Calculated properties

When the reaction Sn-O + H2O → Sn-OH + H-O of one molecule with one Sn-O bond in ZnSnO3 in the amorphous state (at one 2.02 Å bond picked for a low transition state, with the attacked Sn bonded to 5 O, and the leaving O to 1 Zn and 2 Sn at angles of 117° and 141° to the bond, at the transition state) is calculated with r²SCAN+rVV10 (remark: a learned potential made the glass; other bonds change too), the distance from the attacked Sn to the leaving O is 2.71 Å, the distance from the attacked Sn to the molecule's O is 3.17 Å, the distance from the molecule's O to the transferred H is 1.05 Å and the distance from the leaving O to the transferred H is 1.38 Å.